{"compound": "CoPt₃Ni₂(100) surface", "space_group": "C2/m", "system": "19.4 Å thick layer", "method": "PBEsol+SOC", "average DOS within approximately ±0.2 eV of the Fermi level [states/eV per atom]": 1.429, "highest spin magnetic moment among all atomic sites [μ_B]": 1.929, "highest atom-resolved orbital moment m_L in absolute value [μ_B]": 0.125}